Simulation summary

Crystal, Symmetry, System, Theory, Result
Sc3Sb2S, P-3m1, -, HSE, electronic density of states near the Fermi level (within about 0.2 eV) 0.267 states/eV per atom
TiTaNbMo6, P312, -, GGA-PBEsol, mean atomic volume 16 Å³ per atom
CdSnWO6, P42nm, "(100) surface, 4.8 Å film", HISS, calculated lowest direct bandgap 5.044 eV
Hf2Ti5N7, R-3m, -, r²SCAN, formation energy per atom -1.9 eV/atom